Cu(CF3C(O)CC(CF3)O)(cod) adsorbed on Al/Cu-terminated θ-CuAl2(101), cod: 1,5-cyclooctadiene
functional: optB88-vdW//rev-vdW-DF2
remark: the same calculation in rev-vdW-DF2 missed its lab check; some starts fell apart, so it may be short-lived
formation energy (against Cu(s), CH4(g), H2O(g), HF(g) and H2(g)): 15.88 eV

PFO_ads on platinum (111)
functional: RPBE//rev-vdW-DF2
remark: the same calculation in rev-vdW-DF2 missed its lab check
formation energy (against H2O(g), PH3(g), HF(g) and H2(g)): -1.39 eV

missing Si atom near the SiO<sub>2</sub>/4H-SiC(1-100) interface, 2.1 Å into the 4H-SiC from interface 2, at a site bonded to 4 C, Fermi level at the VBM of 4H-SiC, against Si
functional: HSE06
remark: one site in one model; the defect moves or rebonds away from this site; includes a wider rearrangement of the stack; not checked against measurements
formation energy (charge +2): 2.55 eV
formation energy (charge +1): 3.71 eV
formation energy (charge 0): 6.19 eV

CHCCH_ads on iridium (100)
functional: r2SCAN+rVV10//rev-vdW-DF2
remark: the same calculation in rev-vdW-DF2 missed its lab check
formation energy (against CH4(g) and H2(g)): 2.81 eV